- monoclinic Ba$_{3}$Sr (C2/m, monoclinic): HSE (remark: doubtful: it includes the strain energy of another functional's geometry) formation energy 0.01 eV per atom
- orthorhombic copper germanium sulfide (Cu$_{2}$GeS$_{3}$) (Imm2, orthorhombic): r2SCAN+SOC (remark: doubtful: it includes the strain energy of another functional's geometry) formation energy -0.43 eV per atom [measured: Cu2GeS3 (Cc): formation enthalpy -213.7 kJ/mol, or -0.3691 eV/atom (298 K, EMF)]
- orthorhombic Ca$_{2}$Ti$_{2}$S$_{3}$O$_{3}$ (Fmm2, orthorhombic): HSE formation energy -2.43 eV per atom
- monoclinic Ba$_{3}$CaZn$_{2}$N$_{2}$Sb$_{2}$ (Pm, monoclinic): WC formation energy -0.89 eV per atom
- Pt4Ti3PdSi2Ge2 (I4mm): GGA-PBEsol formation energy -0.71 eV per atom
- orthorhombic Hf$_{3}$CuC (Cmcm, orthorhombic): HSE (remark: doubtful: it includes the strain energy of another functional's geometry) formation energy -0.53 eV per atom
- orthorhombic TaNb$_{5}$Se$_{24}$I$_{2}$ (Cccm, orthorhombic): r²SCAN formation energy -0.66 eV per atom
- tetragonal Ta$_{3}$Nb$_{5}$ (P4/mmm, tetragonal): GGA-PBEsol formation energy 0.00 eV per atom
- triclinic LiC$_{2}$HO$_{2}$ (P$\bar{1}$, triclinic): vdW-DF-C09 (remark: doubtful: it includes the strain energy of another functional's geometry) formation energy -1.04 eV per atom
- Sr3PtIn3Sn2 (P-62m): MACE-MPA-0 (machine-learned potential) formation energy -0.61 eV per atom
- monoclinic Ca$_{4}$SnGeTe$_{6}$ (C2/m, monoclinic): DFT-LDA formation energy -1.18 eV per atom
- Ta2S3 (P21/m): GGA-PBEsol formation energy -1.12 eV per atom
- triclinic Cs$_{2}$Hg$_{3}$Sn$_{2}$S$_{8}$ (P$\bar{1}$, triclinic): r²SCAN formation energy -0.68 eV per atom
- monoclinic Ga$_{7}$P$_{3}$As$_{2}$Sb$_{2}$ (Cm, monoclinic): DFT-LDA (remark: doubtful: it includes the strain energy of another functional's geometry) formation energy -0.26 eV per atom
- orthorhombic FeCu$_{2}$Pt$_{2}$Pd$_{4}$ (Imm2, orthorhombic): SevenNet-0 (machine-learned potential) formation energy -0.08 eV per atom
- tetragonal BaAu$_{2}$GaGe (I$\bar{4}$m2, tetragonal): SevenNet-0 (machine-learned potential) formation energy -0.57 eV per atom
- orthorhombic iron disilicide: PET-OMat-S (machine-learned potential) formation energy -0.43 eV per atom [measured: formation enthalpy -19.4 kcal/mol (β-lebeauite, 298 K)]
- La4AsPTe2 (Pmm2): r²SCAN formation energy -1.89 eV per atom
- tetragonal Ag$_{2}$AuVSe$_{4}$ (P$\bar{4}$2m, tetragonal): SevenNet-l3i5 (machine-learned potential) formation energy -0.34 eV per atom
- monoclinic RuBiSb (P2$_{1}$/c, monoclinic): r2SCAN+rVV10 (remark: doubtful: it includes the strain energy of another functional's geometry) formation energy -0.11 eV per atom
- tetragonal V$_{8}$Ru (I4/mmm, tetragonal): WC (remark: doubtful: it includes the strain energy of another functional's geometry) formation energy -0.16 eV per atom
- trigonal Ba$_{3}$SrTaNbO$_{9}$ (P3m1, trigonal): MACE-MPA-0 (machine-learned potential) formation energy -3.06 eV per atom
- orthorhombic ScInMnSe$_{3}$ (Cmcm, orthorhombic): r²SCAN (remark: not the ground state; doubtful: it includes the strain energy of another functional's geometry) formation energy -1.15 eV per atom
- orthorhombic calcium orthogermanate (Ca$_{2}$GeO$_{4}$) (Fddd, orthorhombic): DFT-LDA formation energy -2.86 eV per atom
- Ba4ZrTaRu2O12 (R-3m): MACE-MPA-0 (machine-learned potential) formation energy -2.59 eV per atom
- Mg2ScSn3 (Cmmm): PET-OMat-S (machine-learned potential) formation energy -0.30 eV per atom
- monoclinic Sc$_{3}$IrRhCu (C2/m, monoclinic): r²SCAN formation energy -0.84 eV per atom
- trigonal TaWMo$_{2}$P$_{4}$ (P3m1, trigonal): PET-OMat-S (machine-learned potential) formation energy -0.66 eV per atom
- Cu2Sn2As3Sb (C2): GGA-PBEsol formation energy 0.04 eV per atom
- Sr2Cu3S5 (Immm): DFT-LDA formation energy -1.12 eV per atom
- orthorhombic Nb$_{3}$As$_{2}$P (Imm2, orthorhombic): HSE (remark: doubtful: it includes the strain energy of another functional's geometry) formation energy -0.97 eV per atom
- hexagonal Hf$_{4}$InC$_{2}$As (P$\bar{6}$m2, hexagonal): PET-MAD-S 1.6 (machine-learned potential) formation energy -1.00 eV per atom